Computed values

BEEF-vdW run on tetragonal BaYCo2O5 in No. 123, neutral Ba vacancy, supercell of 36 atoms finished: electronic density of states near the Fermi level (within about 0.4 eV) = 0.789 states/eV per atom, spin polarization around the Fermi energy = -43.29 %, total spin magnetic moment of the cell = 18.42 Bohr magnetons, maximum atom-resolved spin moment = 1.912 Bohr magnetons